Computed values

| Formula | Case | Theory | Remark | ¹⁷O QCC (C_Q) [MHz] | EFG asymmetry parameter η |
|---|---|---|---|---|---|
| a-InGaZnO₄ (cooling rate 270 K/ps) | O atom (bonded to 1 In, 1 Ga and 1 Zn at 1.86 to 2.06 Å), defect-free, quenched sample 7 | r2SCAN | such values missed their lab check; a learned potential made the glass | 3.44 | 0.04 |